HfZrSnS6 (P3m1), +2% biaxial strain in the (0001) plane, other dimensions held by PBE+D3(BJ) → direction-averaged hole mass mh (harmonic mean) 0.716 m₀, energy difference ΔE with respect to the unstrained lattice 8.160 meV/atom, ⟨σ∥⟩ (tension positive) 3.015 GPa
molybdenum ditelluride, isolated sheet by HSE06@PBE (remark: doubtful: the step to a band edge, which was taken from another method's bands, may not hold here) → EA 3.29 eV
AlB2-type vanadium diboride (P6/mmm) by PW91 → electronic DOS in a window of about ±0.2 eV centered on the Fermi energy 0.406 states/eV per atom, ⟨vF⟩ 4.900 10⁵ m/s
La7Rh3 (P63mc) by PBE → formation energy from the elements -0.53 eV atom⁻¹
Sr2ZrMnO6 (P4/mmm) by PBE (remark: not the ground state) → formation energy from the elements -2.74 eV atom⁻¹
ZrSn3S8, isolated sheet, -1.2% biaxial strain in its plane by r²SCAN → calculated bandgap 1.10 eV
germanium monosulfide, isolated sheet, +2.4% biaxial strain in its plane by PBEsol → electron band mass 0.22 m₀
Ga5AlBi6 (P3m1) by PET-OMAD-S (machine-learned potential) → G_VRH 17.65 GPa, VRH Young's modulus 45.91 GPa, elastic stiffness coefficient c11 64.02 GPa, elastic stiffness coefficient c12 30.35 GPa, elastic stiffness coefficient c13 20.72 GPa, elastic stiffness coefficient c33 74.01 GPa
TaMoSe4, isolated sheet, +2% uniaxial strain in its plane, at right angles to a shortest lattice vector by SCAN → work function φ 5.64 eV
ordered Cd0.2Zn0.8O (Imm2) by MACE-MPA-0 (machine-learned potential) → volume 13.2 Å³ per atom
TaMoB4 (Pmmm) by LDA → formation energy from the elements -0.53 eV atom⁻¹
ordered Ga0.4Al0.6P (I-4m2), at 6 GPa by PBE → relative change in volume ΔV/V0 -6.295 %